1. anatase TiO2 (I41/amd) with Sn/(Sn+Ti) = 1.56% (4.6×10²⁰ cm⁻³), periodic array of neutral dopants, at the undoped r2SCAN lattice, no spin-orbit coupling: TASK on r²SCAN geometries (remark: not checked against measurements) dopant-induced VB edge shift (host-core reference) -0.004 eV, remaining spectral weight at the top of the valence band 100 %, atom-projected weight of Sn at the valence band edge E_V 0.0 %, CBM energy of the doped crystal relative to the pristine CBM, after alignment at the host cores 0.025 eV, spectral weight retained by the conduction band edge 97 %, Sn share of the CB edge 0.0 %
2. anatase TiO2 supercell of 16 formula units with 1 La and 1 P substituting for Ti, lowest arrangement found, stress-free, space group P1, the ideal anatase cell's axes a ≤ b: GGA-PBEsol (remark: the same calculation in r2SCAN+rVV10 missed its lab check; the cell is polar, so this may be a frozen ferroelectric's response) soft TO mode frequency for E ∥ a 247 cm^-1, soft-mode frequency along the b axis 161 cm^-1, c-axis soft-mode frequency 290 cm^-1, soft-mode fraction of the ionic dielectric constant along a 0.12, soft-mode fraction of the ionic dielectric tensor component ε_ion,bb 0.18, Δε_soft/ε_ion along c 0.09
3. a-InGaZnO (In:Ga:Zn = 1:1:4), O atom (bonded to 1 In, 1 Ga and 1 Zn; 3.13 Å from the defect) at an O vacancy (charge 0; the missing O was bonded to 1 In, 1 Ga and 2 Zn; nearest metals Ga at 1.6 Å, Zn at 1.7 Å, In at 2.1 Å, Zn at 2.6 Å and Ga at 3.3 Å): r²SCAN (remark: such values missed their lab check; a learned potential made the glass) ¹⁷O quadrupolar coupling constant C_Q 3.85 MHz, asymmetry parameter η of the electric field gradient tensor 0.79
4. transition state for the gas-phase abstraction reaction SiH(CH3)3 + CF3 → SiH(CH2)(CH3)2 + CHF3, doublet path: ωB97X-D3(BJ) magnitude of the imaginary vibrational frequency 1792 cm^-1, net charge of the first reactant fragment from Hirshfeld population analysis 0.05 e, α minus β electron population on the first reactant's atoms 0.51
5. HBr* → Br* + H* on mixed Al/Sc-terminated Al3Sc(111), Br-precovered at 8.6 per nm², 1.16 nm² cell: RPBE//rev-vdW-DF2 (remark: the barrier may be too low, as DFT didn't follow the whole path) barrier height from the adsorbed reactant to the transition state 1.20 eV, activation energy of the reverse reaction from the separately adsorbed products 0.96 eV, TS energy vs. gas-phase reactant 1.28 eV
6. amorphous Ga-Zn oxide (Ga:Zn = 1:1), O atom (of a hydroxyl; neighbours Zn at 2.05 Å (which has 4 O), Zn at 2.05 Å (4 O), Ga at 2.19 Å (5 O); H at 0.977 Å; 0.98 Å from the defect) at interstitial H (charge +1; as a hydroxyl; nearest metals Zn at 2.4 Å, Zn at 2.4 Å, Zn at 2.5 Å, Ga at 2.6 Å and Ga at 2.7 Å), 1 eV broadening, energy scale calibrated to ZnO's measured peak: r²SCAN with half a core hole (remark: such values missed their lab check; a learned potential made the glass; includes a lasting rearrangement of the glass) O K-edge absorption onset at a cross section of 0.25 Mb 534.10 eV, centre of gravity of the oxygen K-edge X-ray absorption spectrum over 528–548 eV 539.89 eV, photon energy hν of the single maximum in the O K-edge photoabsorption cross-section 539.6 eV
7. Al(CH3)2Cl(ads) → Al(CH3)2(ads) + Cl(ads) on Al-terminated D023-ZrAl3(110): RPBE//rev-vdW-DF2 barrier height from the adsorbed reactant to the transition state 0.08 eV, TS energy vs. gas-phase reactant -0.51 eV
8. interstitial Ge in amorphous In2O3, charge +4, Fermi level at mid-gap, mean over cells' lowest sites: r²SCAN (remark: not checked against measurements; a learned potential made the glass) solution energy referenced to bulk Ge -4.37 eV, E_sol vs. isolated Ge atom -8.25 eV